Simulation summary

Calculations on the reaction SiBr2CH3* → SiBrCH3* + Br* on Mo(110) with harmonic transition-state theory on RPBE//rev-vdW-DF2 (remark: a reactant or product has no intact minimum; further bonds break past the saddle) yield a lg(k_fwd/s⁻¹) at 200 °C of 11.2, a lg(k_fwd/s⁻¹) at 300 °C of 11.4 and a lg(k_fwd/s⁻¹) at 400 °C of 11.5.
Calculations on the reaction C2H4* → CH2CH* + H* on Al-terminated γ-TiAl(110) with harmonic transition-state theory on r2SCAN+rVV10//rev-vdW-DF2 (remark: the same calculation in rev-vdW-DF2 missed its lab check on barriers; the slab's lower magnetic state isn't used) yield a lg(k_fwd/s⁻¹) at 200 °C of 10.1, a lg(k_fwd/s⁻¹) at 300 °C of 10.6, a lg(k_fwd/s⁻¹) at 400 °C of 11.0, a log10 of the backward rate constant in site⁻¹ s⁻¹ at 300 °C and unit coverages of 3.3 and a log10 of the reaction probability per gas-surface collision at 300 °C of -2.8.
Calculations on the reaction SiF2N(CH3)2* → SiFN(CH3)2* + F* on Si-terminated NiSi2(111) with harmonic transition-state theory on r2SCAN+rVV10//rev-vdW-DF2 (remark: the same calculation in rev-vdW-DF2 missed its lab check on barriers) yield a lg(k_fwd/s⁻¹) at 200 °C of 5.1, a lg(k_fwd/s⁻¹) at 300 °C of 6.5, a lg(k_fwd/s⁻¹) at 400 °C of 7.4 and a log10 of the backward rate constant in site⁻¹ s⁻¹ at 300 °C and unit coverages of 5.7.
With harmonic transition-state theory on RPBE//rev-vdW-DF2, we obtain for the reaction Ta(N(CH3)2)3(NH3)* → Ta(N(CH3)2)2(NH3)* + N(CH3)2* on N-terminated ε-TaN(10-11) a lg(k_fwd/s⁻¹) at 200 °C of 9.2, a lg(k_fwd/s⁻¹) at 300 °C of 9.9, a lg(k_fwd/s⁻¹) at 400 °C of 10.4 and a log10 of the backward rate constant in site⁻¹ s⁻¹ at 300 °C and unit coverages of -0.7.
With harmonic transition-state theory on RPBE//rev-vdW-DF2, we obtain for the reaction Ir(EtCp)(chd)* → Ir(cyclo[CH2CHCHCHCHCH])(EtCp)* + H* on Ir(111) precovered with 7.4 O per nm² (1.61 nm² cell, chd: 1,3-cyclohexadiene) (remark: includes a transfer of charge that depends on the cell, and is probably overstated; an adsorbed state may be short-lived; may be too fast, as any rise to the separated fragments isn't counted; the reactant is unbound in this method, so this means little) a lg(k_fwd/s⁻¹) at 200 °C of 6.2, a lg(k_fwd/s⁻¹) at 300 °C of 7.3 and a lg(k_fwd/s⁻¹) at 400 °C of 8.0.
With harmonic transition-state theory on r2SCAN+rVV10//rev-vdW-DF2, we obtain for dissociation of adsorbed CN into C* and N* on Rh(111) (remark: the same calculation in rev-vdW-DF2 missed its lab check on barriers; the slab's lower magnetic state isn't used) a lg(k_fwd/s⁻¹) at 200 °C of -2.8, a lg(k_fwd/s⁻¹) at 300 °C of -0.2, a lg(k_fwd/s⁻¹) at 400 °C of 1.7 and a log10 of the backward rate constant in site⁻¹ s⁻¹ at 300 °C and unit coverages of -4.3.
Calculations on the reaction HCOO* → HCO* + O* on Ru(0001) with harmonic transition-state theory on rev-vdW-DF2 (remark: this method missed its lab check on barriers) yield a lg(k_fwd/s⁻¹) at 200 °C of 3.4, a lg(k_fwd/s⁻¹) at 300 °C of 5.0, a lg(k_fwd/s⁻¹) at 400 °C of 6.1 and a log10 of the backward rate constant in site⁻¹ s⁻¹ at 300 °C and unit coverages of 3.3.
Calculations on the reaction Sc(Cp)* → Sc* + (Cp)* on Sc/Si-terminated ScSi(010) (axes c < a < b) with harmonic transition-state theory on rev-vdW-DF2 (remark: this method missed its lab check on barriers; the program warned about an electronic state; DFT didn't follow the whole path) yield a lg(k_fwd/s⁻¹) at 200 °C of -0.1, a lg(k_fwd/s⁻¹) at 300 °C of 2.2, a lg(k_fwd/s⁻¹) at 400 °C of 3.7 and a log10 of the backward rate constant in site⁻¹ s⁻¹ at 300 °C and unit coverages of 9.1.
With harmonic transition-state theory on r2SCAN+rVV10//rev-vdW-DF2, we obtain for the reaction Cu(CH3C(O)CHC(CH2)O)* → Cu* + CH3C(O)CHC(CH2)O* on Cu(111) (remark: the same calculation in rev-vdW-DF2 missed its lab check on barriers) a lg(k_fwd/s⁻¹) at 200 °C of 6.2, a lg(k_fwd/s⁻¹) at 300 °C of 7.4, a lg(k_fwd/s⁻¹) at 400 °C of 8.2 and a log10 of the backward rate constant in site⁻¹ s⁻¹ at 300 °C and unit coverages of 10.8.
Calculations on the dissociation of adsorbed OH into adsorbed H and O on Co/Si-terminated CoSi(100) with harmonic transition-state theory on optB88-vdW//rev-vdW-DF2 (remark: the same calculation in rev-vdW-DF2 missed its lab check on barriers) yield a lg(k_fwd/s⁻¹) at 200 °C of 2.0, a lg(k_fwd/s⁻¹) at 300 °C of 3.9, a lg(k_fwd/s⁻¹) at 400 °C of 5.3 and a log10 of the backward rate constant in site⁻¹ s⁻¹ at 300 °C and unit coverages of 4.5.
With harmonic transition-state theory on r2SCAN+rVV10//rev-vdW-DF2, we obtain for the CoSi2(110) surface reaction SiCl2N(C(CH3)(NCH(CH3)2))(CH(CH3)2) → iPr-amd + SiCl2 (Co/Si termination, all species adsorbed) (iPr-amd: N,N'-diisopropylacetamidinate) (remark: the same calculation in rev-vdW-DF2 missed its lab check on barriers) a lg(k_fwd/s⁻¹) at 200 °C of 7.9, a lg(k_fwd/s⁻¹) at 300 °C of 8.9, a lg(k_fwd/s⁻¹) at 400 °C of 9.6 and a log10 of the backward rate constant in site⁻¹ s⁻¹ at 300 °C and unit coverages of 4.4.
Calculations on the reaction Mo(NH)(CO)3* → Mo(NH)(CO)2* + CO* on Mo/N-terminated β-Mo2N(001) with harmonic transition-state theory on rev-vdW-DF2 (remark: this method missed its lab check on barriers; only an estimate, as no saddle converged) yield a lg(k_fwd/s⁻¹) at 200 °C of 8.9, a lg(k_fwd/s⁻¹) at 300 °C of 9.6, a lg(k_fwd/s⁻¹) at 400 °C of 10.1 and a log10 of the backward rate constant in site⁻¹ s⁻¹ at 300 °C and unit coverages of 8.3.
Calculations on the decomposition CH2CHCH2* → CH2CHCH* + H* over MnP-structured RhSi (011), Si termination, axes b < a < c with harmonic transition-state theory on RPBE//rev-vdW-DF2 yield a lg(k_fwd/s⁻¹) at 200 °C of 3.2, a lg(k_fwd/s⁻¹) at 300 °C of 4.8, a lg(k_fwd/s⁻¹) at 400 °C of 6.0 and a log10 of the backward rate constant in site⁻¹ s⁻¹ at 300 °C and unit coverages of 6.7.
Calculations on the reaction CHC* → CH* + C* on Si-terminated Mo3Si(110) with harmonic transition-state theory on rev-vdW-DF2 (remark: this method missed its lab check on barriers) yield a lg(k_fwd/s⁻¹) at 200 °C of -3.1, a lg(k_fwd/s⁻¹) at 300 °C of -0.2, a lg(k_fwd/s⁻¹) at 400 °C of 1.9 and a log10 of the backward rate constant in site⁻¹ s⁻¹ at 300 °C and unit coverages of 6.7.
With harmonic transition-state theory on rev-vdW-DF2, we obtain for SiClN(CH3)2(ads) → SiN(CH3)2(ads) + Cl(ads) on tetragonal MoSi2(110) (Mo/Si termination) (remark: this method missed its lab check on barriers) a lg(k_fwd/s⁻¹) at 200 °C of 10.2, a lg(k_fwd/s⁻¹) at 300 °C of 10.9, a lg(k_fwd/s⁻¹) at 400 °C of 11.4 and a log10 of the backward rate constant in site⁻¹ s⁻¹ at 300 °C and unit coverages of 10.0.
With harmonic transition-state theory on r2SCAN+rVV10//rev-vdW-DF2, we obtain for adsorbed SiH4 + adsorbed F → adsorbed SiH3 + adsorbed HF on Si-terminated C54-TiSi2(111) (remark: the same calculation in rev-vdW-DF2 missed its lab check on barriers; a pose with a barely broken bond is lower; the barrier may be far too high, as the path may not begin at the reactant's lowest pose) a log10(kf/s⁻¹) at 200 °C, per site at unit coverages of -4.0, a log10(kf/s⁻¹) at 300 °C, per site at unit coverages of -1.5 and a log10(kf/s⁻¹) at 400 °C, per site at unit coverages of 0.2.
Calculations on CH3N* → CH2N* + H* on N/Ti-terminated TiN(100) with harmonic transition-state theory on r2SCAN+rVV10//rev-vdW-DF2 (remark: the same calculation in rev-vdW-DF2 missed its lab check on barriers) yield a lg(k_fwd/s⁻¹) at 200 °C of 2.7, a lg(k_fwd/s⁻¹) at 300 °C of 4.4, a lg(k_fwd/s⁻¹) at 400 °C of 5.6 and a log10 of the backward rate constant in site⁻¹ s⁻¹ at 300 °C and unit coverages of 9.6.
With harmonic transition-state theory on r2SCAN+rVV10//rev-vdW-DF2, we obtain for SiH3Cl(ad) → SiH3(ad) + Cl(ad) on Ni/Si-terminated NiSi(111) precovered with 2.6 × 10¹⁴ Si atoms/cm² (1.16 nm² cell) (remark: the same calculation in rev-vdW-DF2 missed its lab check on clean surfaces' barriers; the path may rise further; only an estimate, as no saddle converged) a lg(k_fwd/s⁻¹) at 200 °C of 6.2, a lg(k_fwd/s⁻¹) at 300 °C of 7.0, a lg(k_fwd/s⁻¹) at 400 °C of 7.6, a log10 of the backward rate constant in site⁻¹ s⁻¹ at 300 °C and unit coverages of -0.6 and a log10 of the reaction probability per gas-surface collision at 300 °C of -5.3.
With harmonic transition-state theory on RPBE//rev-vdW-DF2, we obtain for AlI2* + CuCl* → AlClI2* + Cu* on θ-CuAl2(001) (Al termination) a log10(kf/s⁻¹) at 200 °C, per site at unit coverages of 10.0, a log10(kf/s⁻¹) at 300 °C, per site at unit coverages of 10.5 and a log10(kf/s⁻¹) at 400 °C, per site at unit coverages of 10.8.
Calculations on the reaction Pt(cod)* → Pt(cyclo[CH2CH2CHCHCH2CHCHCH])* + H* on Si-terminated PtSi(011) (axes b < a < c) (cod: 1,5-cyclooctadiene) with harmonic transition-state theory on r2SCAN+rVV10//rev-vdW-DF2 (remark: the same calculation in rev-vdW-DF2 missed its lab check on barriers) yield a lg(k_fwd/s⁻¹) at 200 °C of 1.1, a lg(k_fwd/s⁻¹) at 300 °C of 3.0, a lg(k_fwd/s⁻¹) at 400 °C of 4.4 and a log10 of the backward rate constant in site⁻¹ s⁻¹ at 300 °C and unit coverages of -3.7.
Calculations on the reaction CHCHO* + O* → CHCO* + OH* on W(110) with harmonic transition-state theory on RPBE//rev-vdW-DF2 yield a log10(kf/s⁻¹) at 200 °C, per site at unit coverages of -8.4, a log10(kf/s⁻¹) at 300 °C, per site at unit coverages of -4.7, a log10(kf/s⁻¹) at 400 °C, per site at unit coverages of -2.0 and a log10 of the backward rate constant in site⁻¹ s⁻¹ at 300 °C and unit coverages of 0.2.
Calculations on the reaction CH2C* → CHC* + H* on Ni(111) with harmonic transition-state theory on r2SCAN+rVV10//rev-vdW-DF2 (remark: the same calculation in rev-vdW-DF2 missed its lab check on barriers) yield a lg(k_fwd/s⁻¹) at 200 °C of 6.3, a lg(k_fwd/s⁻¹) at 300 °C of 7.5, a lg(k_fwd/s⁻¹) at 400 °C of 8.3 and a log10 of the backward rate constant in site⁻¹ s⁻¹ at 300 °C and unit coverages of 5.6.
Calculations on HCHO* → HCO* + H* on Al/Rh-terminated RhAl(110) with harmonic transition-state theory on RPBE//rev-vdW-DF2 yield a lg(k_fwd/s⁻¹) at 200 °C of 10.3, a lg(k_fwd/s⁻¹) at 300 °C of 10.9, a lg(k_fwd/s⁻¹) at 400 °C of 11.3, a log10 of the backward rate constant in site⁻¹ s⁻¹ at 300 °C and unit coverages of 6.5 and a log10 of the reaction probability per gas-surface collision at 300 °C of -3.0.
With harmonic transition-state theory on rev-vdW-DF2, we obtain for CH3CCH3_ads → CH3CCH2_ads + H_ads on silicon-terminated tetragonal WSi2(112) (remark: this method missed its lab check on barriers) a lg(k_fwd/s⁻¹) at 200 °C of 6.4, a lg(k_fwd/s⁻¹) at 300 °C of 7.7, a lg(k_fwd/s⁻¹) at 400 °C of 8.6 and a log10 of the backward rate constant in site⁻¹ s⁻¹ at 300 °C and unit coverages of 3.2.